Simulation summary

1. an isolated pair of neutral Ag and W atoms, lowest electronic state found, classical scattering by the repulsive part of the potential, by centre-of-mass energy: scalar-relativistic PBE0 (remark: not checked against measurements) transport cross section at 100 eV 5.14 Å², transport cross section at 300 eV 3.37 Å², transport cross section at 1000 eV 1.99 Å², transport cross section at 3000 eV 1.13 Å²
2. nickel silicide NiSi (Pnma, orthorhombic), free-standing (010) slab, 1.84 nm thick,, 11 atomic layers thick, top surface covered by an ordered nitrogen overlayer at 3.5 atoms nm⁻², T = 300 K, current ∥ [001]: r²SCAN (remark: not checked against measurements) ballistic conductance per unit width at E − EF = -0.2 eV 8.03 G₀/nm, ballistic conductance per unit width at E − EF = -0.1 eV 7.64 G₀/nm, ballistic conductance per unit width at E − EF = +0.1 eV 7.79 G₀/nm, ballistic conductance per unit width at E − EF = +0.2 eV 8.21 G₀/nm
3. amorphous InGaZnO4 quenched at 3 K/ps, Ga atom (bonded to 4 O and 1 H; to 4 O without the defect; 1.95 Å from the defect) at an O vacancy holding one H (charge -1; as H on metal; the missing O was bonded to 3 In; nearest metals In at 1.9 Å, In at 1.9 Å, In at 2.0 Å, Zn at 2.9 Å and Ga at 3.5 Å): LAK on r2SCAN geometries (remark: such values missed their lab check; a learned potential made the glass; metals trap two of the electrons, and in HSE06 such forms are almost never as stable as charge +1; includes a lasting rearrangement of the glass) ⁷¹Ga quadrupolar coupling constant C_Q 6.2 MHz
4. platinum silicide PtSi (Pnma, orthorhombic), free-standing (010) slab, 0.72 nm thick,, 4-layer slab at 300 K, current in the [001] direction: RPBE on rescaled r2SCAN geometries (remark: not checked against measurements) ballistic conductance divided by width (Gb/W) 3.56 G₀/nm, ballistic conductance per unit cross-sectional area 0.377 ×10¹⁵ S/m², ballistic conductance per area normalized to the bulk value 0.983, relative conductivity σ/σ_bulk (constant-τ approximation, same τ for both) 0.538
5. clean (100) surface of TiN, reaction Ru(dmbd)(CO)3 → Ru(dmbd)(CO)2* + CO* (Ru(dmbd)(CO)3 = tricarbonyl(2,3-dimethylbutadiene)ruthenium) at a full inhibitor layer of butanal (bound by butanal → C4H7O* + ½ H2; 5.6 per nm²), less one molecule per cell,, at a gas pressure of 10 Pa, in a 1.78 nm² simulation cell: transition-state theory on r2SCAN+rVV10 (remark: not checked against measurements; a higher saddle may lie on the way; a spectator ligand has slipped on or left its metal; a structure isn't fully relaxed; from a constrained structure, not a true saddle; with estimated vibrations) decadic logarithm of the reverse reaction rate constant, k in s⁻¹, at 250 °C 11.2
6. 4H-SiC, boron-for-silicon substitution neighboring carbon on the silicon site, 4H polytype, charge +1, C1 symmetry, local vibrational mode: the 5th highest of 5 found about its light atoms, mostly of atoms other than the defect's C and B, in a phonon gap: r²SCAN (remark: the structure may be metastable in r2SCAN; the structure changed as it relaxed; further local modes may be missing) squared amplitude of the normalised mass-weighted eigenvector on a C atom 1.63 Å from the defect B, larger of 2 such values 0.31, lower of the kinetic energy distribution (KED) fractions for the 2 carbon atoms 1.63 Å from the defect's boron 0.16, squared amplitude of the mode's normalized mass-weighted eigenvector on one C atom 1.85 Å from the defect's C 0.06, squared amplitude of the mode's normalized mass-weighted eigenvector on one C atom 1.62 Å from the defect's C 0.06, fraction of the mode's kinetic energy localized on the defect's B atom 0.06, squared amplitude of the normalized mass-weighted eigenvector on a C atom 1.64 Å from the defect B 0.05
7. clean W(110), Mo atom (in Cl2Mo; bonded to 2 Cl, and to 4 W of the surface) of reacted MoOCl4 (split into Cl2Mo (on W), O (on W) and 2 × Cl (on W)), adsorbate coverage of 0.88 per nm²: r2SCAN on r2SCAN+rVV10 geometries (remark: other products may be lower) Mo Bader charge (ground state) 0.51 e, Bader charge of Mo with the core hole (hole charge included) 0.16 e, number of electrons gained by the adsorbate on core-hole formation from Bader analysis, which overestimates the charge transfer 1.29
8. the gas-phase dissociative ionization e⁻ + SiMe(NH2) → Si(NH2)⁺ + CH3 + 2 e⁻: PBE0-D3(BJ)//ωB97X-D3(BJ) (remark: not checked against measurements) Eth (thermochemical, 0 K) 9.98 eV
9. cubic Y2O3, arsenic-for-oxygen substitution: r2SCAN with HSE06 band edges (remark: such peaks were too low in GaN; this method missed its lab check on levels) vertical emission energy for radiative hole capture by the -1 state 2.41 eV
10. atomically smooth, adsorbate-free Si-terminated OsSi(100) with the CsCl structure, 1×1 lateral periodicity: r²SCAN Δd12/d12 1.8 %
11. Ti-Cd compound Ti2Cd (I4/mmm, tetragonal), cell and coordinates from the r²SCAN meta-GGA: LAK + Boltzmann transport with a constant mean free path (remark: the same calculation in r2SCAN missed its lab check; a component's sign depends on the scattering that is assumed) ordinary Hall effect (OHE) coefficient in a weak a-axis magnetic field at 295 K (negative for electrons) 9.49 ×10⁻¹⁰ m³/C, 295 K low-field ordinary Hall coefficient (B along c, electrons negative, holes positive) -7.67 ×10⁻¹⁰ m³/C, direction-averaged ordinary low-field Hall coefficient RH at 295 K (negative for electrons) 3.77 ×10⁻¹⁰ m³/C
12. the aqueous conversion of [LaF4(H2O)3]⁻ (distorted pentagonal bipyramidal, singlet) to [LaF4(H2O)]⁻ (trigonal bipyramidal, singlet), balanced by liquid water: r2SCAN-D4/SMD//B3LYP-D4 with no outer waters (remark: not checked against measurements) standard Gibbs energy difference (products − reactants) at 25 °C -7.1 kJ/mol
13. hafnium zirconium oxide HfZrO4 (Pc, monoclinic), hafnium–oxygen divacancy, polar orthorhombic phase, Hf and Zr in alternate (001) planes, charge -1, spin 1/2, on the O site with 2 Hf and 1 Zr at a mean 2.11 Å, about C1 symmetry, nucleus: Hf with 8 O at 2.05 to 2.70 Å, 2.7 Å from the atom with the most spin: PBEsol on HSE06 geometries (remark: this charge is never the stable one) Voronoi spin population of the atom -0.006 electrons
14. wurtzite AlN (P63mc, hexagonal), nickel-for-aluminum substitution, charge-neutral, N↑ − N↓ = 3: HSE06 shortest Ni–N distance around Ni (×3) 1.93 Å, Ni–N stretching force constant for the 3 nearest N neighbors 7.1 eV/Å², separation between nickel and its 4th closest neighboring nitrogen atom 1.95 Å, Ni–N stretching force constant for the 4th nearest N atom 6.4 eV/Å²
15. polar dissociation of an isolated RhF5 molecule to RhF4⁺ and F⁻ by electron impact: B2GP-PLYP-D3(BJ)//ωB97X-D3(BJ) (remark: not checked against measurements; a ground state's spin is unsure) Eth (thermochemical, 0 K) 10.40 eV
16. interstitial H in amorphous In-Ga-Zn oxide (In:Ga:Zn = 2:1:2), 161-atom sample no. 2, Fermi level at the conduction band minimum, against ½H2: HSE06 (remark: a learned potential made the glass; not checked against measurements) formation energy at the most stable site in charge state +1 -1.36 eV, most-stable-site formation energy (charge -1, only hydridic H counted at -1) 0.71 eV